Computed values

Compound	Symmetry	System	Method	Remark	Electron affinity [eV]	measured
rhombohedral CuGePS	R3m, #160	(11-20) surface, 9.3 Å film	GGA-PBEsol	-	4.89	-
hexagonal SrCuAs	P-6m2, #187	(11-20) surface, 8.3 Å film	vdW-DF2	-	3.51	-
Cd3S2Te	Imm2	(100) surface, 8.5 Å film	EV93	-	3.45	-
monoclinic Cs2Tl3Cl5	C2/m, #12	(100) surface, 6.7 Å film	r²SCAN	-	1.63	-
orthorhombic RbBeCl3	Cmc2_1, #36	(010) surface, 20.6 Å film	WC	-	1.60	-
orthorhombic HfTiSe4	Imma, #74	(110) surface, 5.2 Å film	GGA-PBEsol	-	4.91	-
rhombohedral Ga4AlPSb4	R3m, #160	(11-20) surface, 4.2 Å film	LDA	-	3.97	-
orthorhombic Lu2TiO5	Cmcm, #63	(001) surface, 15.4 Å film	SCAN+rVV10	-	1.26	-
CoSb2O3Br2	-	nanosheet	rev-vdW-DF2	not the ground state	4.81	-
GeAs2Te4	R-3m	sheet, 2 layers	rVV10	-	4.45	-
cubic Rb3RhH6	Fm-3m, #225	(110) surface, 12.2 Å film	r²SCAN	-	1.11	-
BaO	P63/mmc	(10-10) surface, 15.6 Å film	rVV10	-	1.61	BaO (Fm-3m): electron affinity = 1.3 eV
monoclinic K2PbSSe	P2_1/m, #11	(010) surface, 10.8 Å film	LDA	-	2.75	-
tetragonal ScAlN2	P4/nmm, #129	(110) surface, 10.8 Å film	optB88-vdW	-	3.13	-
monoclinic BaNb2O6	C2/m, #12	(110) surface, 10.8 Å film	LDA	-	3.08	-
monoclinic In2GaAlSe6	C2/c, #15	(110) surface, 8.7 Å film	LDA	-	4.76	-